Calculated properties

a free-standing (010) film of 6 cation layers cut from polar orthorhombic (Pca21) ZrO2, polar axis c, with 2 × (O replaced by 2 F) on each face per 27 Å² cell by r2SCAN+rVV10 (remark: not checked against measurements; it may have no barrier to the lower form; only metastable) => surface stress σs parallel to the 5.08 Å side of the cell (+ tensile, − compressive) 0.27 N/m, in-plane surface stress normal to the 5.08 Å lattice vector (positive = tensile) 1.22 N/m, magnitude of the shear component of the surface stress along the 5.08 Å axis 0.00 N/m